According to r²SCAN, silicon(IV) oxide (P41212, #92) (low-cristobalite structure, pulled along [110], all other stress components zero) (remark: the structure may change to another form before the highest stress; past the first instability in r2SCAN) has a strain perpendicular to both the pulling direction and [001] at 52.5% axial extension of -7.3 % and a strain perpendicular to both the pulling direction and [001] at 53.8% axial extension of -8.2 %. According to HSE06 on r2SCAN geometries, β-Ga2O3 (C2/m) with Ta on 8.33% of the Ga sites (3.2×10²¹ cm⁻³) (periodic array of neutral dopants, site beside 6 O, at the undoped r2SCAN lattice, site symmetry m, no spin-orbit coupling) (remark: not checked against measurements; dopant states pin the Fermi level, so the carrier count is an estimate) has a computed average majority-spin in-gap impurity band energy relative to the VBM of 4.04 eV, a computed onset of the in-gap majority-spin impurity band (VBM set to zero) of 3.78 eV, a computed height of the majority-spin in-gap dopant band top above the VB edge of 4.14 eV, an occupancy of the majority-spin in-gap impurity band of 100 %, a Ta contribution to the majority-spin impurity band in the band gap of 78 % and a contribution from the neighbours of Ta to the impurity band in the band gap (majority spin) of 10 %.